Formula & Space group & Case & Method & Remark & Ideal tensile strength (first peak of the true stress) [GPa] \\
\hline
cubic Al (aluminum) & Fm$\bar{3}$m, cubic & in tension along [111], other stresses relaxed & DFT-PBEsol & the same calculation in r2SCAN missed its lab check; in r2SCAN an instability sets in before the peak & 11.8 \\